Simulation summary

## one CO2 molecule on free-standing monolayer h-BN with a ten-atom hole (two fused rings) whose 8 rim atoms each carry one H, the relaxed defect's two sides differ, and one is called the upper
RPBE-D3(0) on r2SCAN+rVV10 geometries results
remark: r2SCAN+rVV10 missed its lab check on the few such cases measured; partly strain, at r2SCAN+rVV10's lattice constant
barrier to pass through the sheet from its physisorption well on the upper side: 0.141 eV